Task: estimate the LDA (VWN) result for germanium selenide (GeSe) (P6_3/mmc, No. 194).
Answer: D(E) averaged from about 0.2 eV below to about 0.2 eV above EF 0.150 states/eV per atom and avg. Fermi velocity vF 6.011 10⁵ m/s

Q: What does optB86b-vdW give for the Co-Cu-Sn compound CoCuSn8 (C222, No. 21) (lattice fixed to that of CoAuSn8)?
A: The D(E) averaged from about 0.2 eV below to about 0.2 eV above EF is 0.477 states/eV per atom.

Q: What does LDA give for Cd2LaTaN4 (I-4m2) (at 6 GPa)?
A: The D(E) averaged from about 0.2 eV below to about 0.2 eV above EF is 0.076 states/eV per atom.

Task: estimate the PBEsol result for NiAl (C2/m) (-2% biaxial strain in the (010) plane).
Answer: D(E) averaged from about 0.2 eV below to about 0.2 eV above EF 0.496 states/eV per atom, strain energy Es 8.132 meV/atom and ⟨σ∥⟩ (tension positive) -5.259 GPa

Q: What does PBE give for TaZrN2 (P-6m2)?
A: The D(E) averaged from about 0.2 eV below to about 0.2 eV above EF is 0.375 states/eV per atom.

Task: estimate the PBE result for Zn6Cu2CO (P4/mmm, No. 123) (lattice fixed to that of Mn6Cu2CO).
Answer: D(E) averaged from about 0.2 eV below to about 0.2 eV above EF 0.255 states/eV per atom

Task: estimate the PBE result for Ta3Zr2NbN3 (tantalum zirconium niobium nitride) (Cm, No. 8) ((001) plane strained biaxially by +1.5%, remaining dimensions unchanged).
Answer: D(E) averaged from about 0.2 eV below to about 0.2 eV above EF 0.348 states/eV per atom

Task: estimate the PBE result for HfNbC2 (hafnium niobium carbide) (P4/mmm, No. 123) (-1.6% isotropic strain within the (100) plane).
Answer: D(E) averaged from about 0.2 eV below to about 0.2 eV above EF 0.299 states/eV per atom, avg. Fermi velocity vF 7.109 10⁵ m/s, strain energy Es 11.77 meV/atom and ⟨σ∥⟩ (tension positive) -9.904 GPa